Calculated properties

lithium aluminum telluride (space group P$\bar{3}$m1)
functional: HSE06
calculated smallest direct gap: 1.909 eV

Sr$_2$CdH$_6$ (strontium cadmium hydride) (space group Fm$\bar{3}$m), on the lattice of Ba2CdH6
functional: evGW0@r2SCAN
calculated smallest direct gap: 2.990 eV

ZnAl$_2$HfN$_4$ (zinc aluminum hafnium nitride) (space group I$\bar{4}$2m)
functional: DD-RSH-CAM
calculated smallest direct gap: 5.152 eV

ordered Ba$_{0.5}$Ca$_{0.5}$S (space group R$\bar{3}$m)
functional: HSE06
calculated smallest direct gap: 3.550 eV